Simulation summary

SrBi$_2$HfO$_6$ [R3, #146] by DFT-PBEsol => ΔE$_f$ -2.32 eV per atom
Mo$_4$Cr$_5$ [I4/mmm, #139] by DFT-PBEsol => ΔE$_f$ 0.09 eV per atom
CdZnGe2As4 [I-4] by DFT (LDA) (remark: doubtful: it includes the strain energy of another functional's geometry) => ΔE$_f$ -0.08 eV per atom
V$_2$Mo [I4/mmm, #139] by DFT-r2SCAN => ΔE$_f$ -0.09 eV per atom
Zr$_6$MnInBi [P$\bar{6}$, #174] by DFT (LDA) (remark: doubtful: it includes the strain energy of another functional's geometry) => ΔE$_f$ -0.30 eV per atom
CdHgZn$_6$Te$_3$Se$_5$ [Cm, #8] by AM05 (remark: doubtful: it includes the strain energy of another functional's geometry) => ΔE$_f$ -0.38 eV per atom
Pd3Ni7 [C2/m] by SevenNet-0 (machine-learned potential) => ΔE$_f$ 0.07 eV per atom
Ta4Pt4SiGe3 [Pm] by optPBE-vdW (remark: doubtful: it includes the strain energy of another functional's geometry) => ΔE$_f$ -0.41 eV per atom
Ni$_{12}$Sn$_3$Sb [P4/mmm, #123] by PET-OMat-S (machine-learned potential) => ΔE$_f$ -0.18 eV per atom
Rb$_3$TaSe$_2$Po$_2$ [Fmm2, #42] by DFT-r2SCAN => ΔE$_f$ -1.04 eV per atom
CaYNi$_2$As$_2$ [P$\bar{3}$m1, #164] by DFT (LDA) => ΔE$_f$ -0.97 eV per atom
Hf$_5$Se$_6$Te$_4$ [Cm, #8] by vdW-DF2 (remark: doubtful: it includes the strain energy of another functional's geometry) => ΔE$_f$ -1.06 eV per atom
Y5Ga4 [C2/m] by r2SCAN+D3(BJ)-ATM => ΔE$_f$ -0.70 eV per atom
ScGeTaO6 [P42nm] by SevenNet-0 (machine-learned potential) => ΔE$_f$ -2.67 eV per atom
CoVO4 [C2/m] by r2SCAN+rVV10 => ΔE$_f$ -2.04 eV per atom
CsSe$_3$ [P$\bar{1}$, #2] by DFT-PBEsol => ΔE$_f$ -0.53 eV per atom